First-principles data

1. monoclinic Ni3Se4 (001) surface, film 5.3 angstroms in thickness: DFT (PBEsol) γ_surf 0.8 J/m2
2. Hf-Ti compound HfTi2 [#12], (010)-oriented surface, film 9.2 angstroms in thickness: DFT (PBE) E_vac − E_F 3.3 eV
3. LiScS2 (lithium scandium sulfide) [#187], (11-20)-oriented surface, film 8.7 angstroms in thickness: DFT (r2SCAN) (remark: doubtful: it includes the strain energy of another functional's geometry) γ_surf 0.4 J/m2
4. HgCd5S2Se4 [#156]: DFT (PBE) formation energy per atom -0.5 eV atom⁻¹
5. MnVP2 (manganese vanadium phosphide) [#31]: DFT (PBE) electronic DOS in a window of about ±0.2 eV centered on the Fermi energy 0.730 states/eV per atom
6. ε-Cu3Sn [Pmmn], (100) surface, 8.5 Å film: DFT (PBEsol) (remark: doubtful) electronic DOS in a window of about ±0.2 eV centered on the Fermi energy 0.286 states/eV per atom
7. hexagonal-diamond Ge (0001) surface, H-passivated thin film, t = 10.1 Å: hybrid DFT (HSE06) theoretical electronic band gap 0.8 eV
8. Sn3SiO8 [#3]: MACE-MPA-0 (machine-learned potential) volume 11 A^3/atom